First-principles data

[r2SCAN] K2Be2SnF8 in R-3m: NN Be–F separation = 1.53 Å, NN Sn–F separation = 2.51 Å, NN K–F separation = 2.52 Å
[r2SCAN+rVV10] RbKAu2Te2 in P-3m1: NN Au–Te separation = 2.71 Å, NN K–Au separation = 3.60 Å, NN Rb–Te separation = 3.73 Å
[r2SCAN] LiPbSbS3 in P2_1/m: NN Li–S separation = 2.37 Å, NN Sb–S separation = 2.52 Å, NN Pb–S separation = 2.75 Å
[r2SCAN] MoCrB2 in I4_1md: first-neighbor distance r(B–B) = 1.82 Å, NN Cr–B separation = 2.22 Å, NN Mo–B separation = 2.27 Å
[r2SCAN] Ca3HfPt4 in P4/mmm: NN Hf–Pt separation = 2.80 Å, NN Ca–Pt separation = 2.97 Å
[r2SCAN] ScZn11Ge in C2/m: first-neighbor distance r(Zn–Zn) = 2.51 Å, NN Zn–Ge separation = 2.59 Å, NN Sc–Zn separation = 3.07 Å
[r2SCAN] CoNi14Rh in Amm2: first-neighbor distance r(Ni–Ni) = 2.45 Å, NN Co–Ni separation = 2.47 Å, NN Co–Rh separation = 2.48 Å
[r2SCAN] Y3Ni2Zn9 in Immm: first-neighbor distance r(Zn–Zn) = 2.48 Å, NN Ni–Zn separation = 2.50 Å, NN Y–Ni separation = 2.94 Å, NN Y–Zn separation = 2.94 Å
[r2SCAN+rVV10] C14H13N3O3S in P2_1: NN H–N separation = 1.01 Å, NN C–H separation = 1.08 Å, NN C–O separation = 1.25 Å, NN C–N separation = 1.31 Å, first-neighbor distance r(C–C) = 1.38 Å, NN O–S separation = 1.44 Å
[r2SCAN+rVV10] RbAuPuSe3 in Cmcm: NN Au–Se separation = 2.54 Å, NN Pu–Se separation = 2.85 Å, NN Rb–Se separation = 3.43 Å
[r2SCAN] Ag3Sb in Pmm2: first-neighbor distance r(Ag–Ag) = 2.89 Å, NN Ag–Sb separation = 2.95 Å
[r2SCAN] Ba7In10 in R-3m: first-neighbor distance r(In–In) = 3.02 Å, NN Ba–In separation = 3.51 Å
[r2SCAN] Sr5Al2Bi in I4/mcm: first-neighbor distance r(Al–Al) = 2.65 Å, NN Sr–Al separation = 3.37 Å, NN Sr–Bi separation = 3.64 Å
[r2SCAN] Fe2RhIr6 in P-1: NN Fe–Ir separation = 2.64 Å, first-neighbor distance r(Ir–Ir) = 2.65 Å, NN Rh–Ir separation = 2.69 Å
[r2SCAN+rVV10] VHBrCl6 in P1: NN H–Cl separation = 1.30 Å, NN V–Cl separation = 2.11 Å, NN Br–Cl separation = 2.35 Å
[r2SCAN+rVV10] PtGa2I4Cl4 in C2/m: NN Ga–Cl separation = 2.14 Å, NN Pt–I separation = 2.61 Å
[r2SCAN+U] NiTaO(PO4)2 in Pnma: NN P–O separation = 1.52 Å, NN Ta–O separation = 1.82 Å, NN Ni–O separation = 1.99 Å
[r2SCAN+U] MgFe4(PO4)4 in P1: NN P–O separation = 1.50 Å, NN Fe–O separation = 1.87 Å, NN Mg–O separation = 1.94 Å
[r2SCAN+rVV10] CsCuHfTe3 in P2_1/m: NN Cu–Te separation = 2.61 Å, NN Hf–Te separation = 2.79 Å, NN Cs–Te separation = 3.74 Å
[r2SCAN] Sr2Pd6GeSb in C2/m: NN Pd–Ge separation = 2.47 Å, NN Pd–Sb separation = 2.63 Å, NN Sr–Pd separation = 3.17 Å
[r2SCAN+rVV10] C16H9N3O2 in Cc: NN C–H separation = 1.08 Å, NN C–O separation = 1.22 Å, first-neighbor distance r(N–N) = 1.30 Å, NN C–N separation = 1.35 Å, first-neighbor distance r(C–C) = 1.38 Å
[r2SCAN+U] CaNiP4O12 in C2/c: NN P–O separation = 1.47 Å, NN Ni–O separation = 2.04 Å, NN Ca–O separation = 2.24 Å
[r2SCAN+rVV10] RbSmS4 in P4/nbm: first-neighbor distance r(S–S) = 2.10 Å, NN Sm–S separation = 2.90 Å, NN Rb–S separation = 3.41 Å
[r2SCAN] Y2MgRh4Ga3 in P-4m2: NN Rh–Ga separation = 2.42 Å, NN Mg–Rh separation = 2.54 Å, NN Y–Ga separation = 3.16 Å
[r2SCAN] FeNi8Pd3 in Pm: first-neighbor distance r(Ni–Ni) = 2.38 Å, NN Fe–Ni separation = 2.41 Å, NN Ni–Pd separation = 2.55 Å
[r2SCAN] Ba8PtAu2Zn in P2/m: NN Ba–Pt separation = 3.13 Å, NN Ba–Au separation = 3.28 Å, NN Ba–Zn separation = 3.36 Å
[r2SCAN] Pd4Au3Zn2 in C2/m: NN Pd–Zn separation = 2.70 Å, NN Pd–Au separation = 2.76 Å
[r2SCAN+rVV10] CrP2S7 in C2: NN P–S separation = 2.01 Å, NN Cr–S separation = 2.36 Å
[r2SCAN] Au2ZnGa in C2/c: NN Au–Zn separation = 2.60 Å, NN Au–Ga separation = 2.61 Å
[r2SCAN+rVV10] C13H9Cu2N3O4 in Pc: NN C–H separation = 1.08 Å, NN O–H separation = 1.10 Å, NN C–N separation = 1.17 Å, NN C–O separation = 1.23 Å, first-neighbor distance r(C–C) = 1.38 Å, NN Cu–C separation = 1.80 Å
[r2SCAN+rVV10] C16H18ClNO3 in P2_1: NN H–O separation = 0.98 Å, NN H–N separation = 1.04 Å, NN C–H separation = 1.08 Å, NN C–O separation = 1.25 Å, first-neighbor distance r(C–C) = 1.39 Å, NN C–Cl separation = 1.74 Å
[r2SCAN] Co4Au2Si7 in C2/m: NN Co–Si separation = 2.23 Å, NN Co–Au separation = 2.60 Å